DFT-r2SCAN run on Si6GeC5 (space group P31m) finished: a-axis lattice constant = 5.556 angstrom, lattice parameter c = 5.276 angstrom
DFT-PBEsol run on ScInO₃ (space group No. 161) finished: a-axis lattice constant = 5.402 angstrom, lattice parameter c = 14.42 angstrom
DFT-PBEsol run on GeSi13 (space group Cm) finished: a-axis lattice constant = 12.78 angstrom, unit-cell parameter b = 3.856 angstrom, lattice parameter c = 11.56 angstrom
DFT-PBEsol run on Al₄PAs₃ (space group No. 38), Sn_As center (site 2 of 2), 1 of 12 replaced finished: a-axis lattice constant = 3.997 angstrom, unit-cell parameter b = 7.948 angstrom, lattice parameter c = 11.43 angstrom, average distance from the impurity site to the 4 nearest atoms = 2.611 angstrom, per-atom volume change ΔV/V0 = 1.671 %
DFT-PBEsol run on GaP (space group R-3m), As substituting for P, under +0.75% of biaxial strain in the (0001) plane, 1 in 14 finished: a-axis lattice constant = 3.856 angstrom, lattice parameter c = 19.10 angstrom, average distance from the impurity site to the 4 nearest atoms = 2.420 angstrom, per-atom volume change ΔV/V0 = 0.387 %
DFT-PBE run on CoNiAs₂ (space group No. 164) finished: a-axis lattice constant = 3.608 angstrom, lattice parameter c = 5.019 angstrom, crystal density = 7.852 g/cc, ⟨dNN⟩ = 2.419 angstrom, shortest interatomic distance = 2.407 angstrom
DFT-PBEsol run on SnBiSbS₄, nanosheet finished: a-axis lattice constant = 3.957 angstrom, vertical distance between the top and bottom atoms = 9.887 angstrom
DFT-r2SCAN run on K2ZrO3 (space group Pnma), Ba substituting for K, 1 in 8 finished: a-axis lattice constant = 5.886 angstrom, unit-cell parameter b = 10.50 angstrom, lattice parameter c = 7.053 angstrom, average distance from the impurity site to the 6 nearest atoms = 2.754 angstrom, per-atom volume change ΔV/V0 = 1.751 %
DFT-PBEsol run on GeSi5 (space group I-4m2) finished: a-axis lattice constant = 3.874 angstrom, lattice parameter c = 16.43 angstrom
DFT-PBE run on InGa3N4 (space group Pm) finished: a-axis lattice constant = 5.382 angstrom, unit-cell parameter b = 3.299 angstrom, lattice parameter c = 5.751 angstrom, crystal density = 6.179 g/cc, ⟨dNN⟩ = 1.985 angstrom, mean bond length at the In site for 4-fold coordination = 2.138 angstrom
PBE+D3(BJ) run on Ti5AlI2 (space group I4/mmm) finished: a-axis lattice constant = 3.912 angstrom, lattice parameter c = 22.01 angstrom, crystal density = 5.127 g/cc, ⟨dNN⟩ = 2.793 angstrom, average spacing between adjacent layers = 11.01 angstrom
DFT-PBEsol run on Ge₄STe₃ (space group No. 6), Bi_Te center (site 1 of 3), doped with 8.33% bismuth finished: a-axis lattice constant = 4.200 angstrom, unit-cell parameter b = 4.053 angstrom, lattice parameter c = 11.72 angstrom, average distance from the impurity site to the 6 nearest atoms = 2.949 angstrom, per-atom volume change ΔV/V0 = -0.106 %